Calculations on BaPdO3 (space group P63mc) with BLYP yield an average volume per atom of 16 Å3/atom.

With r²SCAN, we obtain for rhombohedral ordered In₀.₈Ga₀.₂P₀.₄Sb₀.₆ (space group R3m) (+2% equibiaxial strain in (0001), other strain components zero) a lowest Γ-point phonon frequency excluding acoustic modes (imaginary reported as negative) of 29.66 cm-1.

Calculations on triclinic NbSe₂IBr (space group P1̄) with rev-vdW-DF2 yield a lowest Γ-point phonon frequency excluding acoustic modes (imaginary reported as negative) of 55.00 cm-1.

Calculations on AgGaPH (space group P3m1) (on the lattice of KGaPH) with GW (G0W0 from HSE06) yield a calculated lowest direct band-gap energy E_dir of 1.737 eV.

With LAK, we obtain for TiMo3Se2Te6 (space group P3m1) (+2% uniaxial strain along [1-100]) a DOS near EF (about ±0.4 eV) of 0.226 states/eV per atom.

Calculations on orthorhombic Sn₃Co₂Mn (space group Cmmm) with HSE (remark: doubtful: it relaxed to a cell whose proportions differ from the given one's by over 8%; without LO-TO splitting) yield a top zone-centre optical mode of 259 cm-1.

With WC, we obtain for monoclinic BiCaS₂Br (space group C2/m) (+2% equibiaxial strain in (010)) an average volume per atom of 27 Å3/atom.

With r²SCAN+SOC, we obtain for TiSi2-type Al₂Ru a calculated lowest direct band-gap energy E_dir of 1.321 eV.

With MACE-MPA-0 (machine-learned potential), we obtain for trigonal ordered Hg₀.₂Zn₀.₈Te (space group P3m1) an average volume per atom of 31 Å3/atom.

With HSE, we obtain for tetragonal ordered PbSn₀.₅Ge₀.₅P₂ (space group I4̄) (remark: without LO-TO splitting) a top zone-centre optical mode of 367 cm-1.

With HSE, we obtain for orthorhombic Zn₃Rh₆NbHf₂ (space group Immm) (uniaxial strain ε = -2.25% along [010]) a calculated E_gap of 0.0 eV.

Calculations on BeO (space group P42/mnm) (-2% uniaxial strain along [110]) with Tersoff (force field) yield an energy relative to the unstrained structure of 4.086 meV/atom and a stress along the uniaxial loading direction (positive for tension) of -7.163 GPa.

With LDA, we obtain for monoclinic ordered ZnS₀.₅Se₀.₂₅Te₀.₂₅ (space group Pm) (uniaxial strain ε = -1.6% along [100]) an average volume per atom of 21 Å3/atom.

With PBE0, we obtain for BaSrHgP2 (space group Cmc21) a calculated lowest direct band-gap energy E_dir of 1.643 eV, a GH of 27.95 GPa, an isotropic Young's modulus in the Voigt–Reuss–Hill (VRH) scheme of 69.57 GPa, a Voigt-Reuss-Hill Poisson ratio ν_VRH of 0.245, a longitudinal wave velocity of the polycrystalline aggregate of 3.807 km/s and a S-wave velocity of the polycrystalline material of 2.213 km/s.

With HSE, we obtain for tetragonal NiLa₂P₂ (space group I4/mmm) (+1.5% equibiaxial strain in (100)) (remark: without LO-TO splitting) a top zone-centre optical mode of 376 cm-1.

With SCAN+rVV10, we obtain for Al3GaC2O2 (space group Fmm2) an average volume per atom of 11 Å3/atom.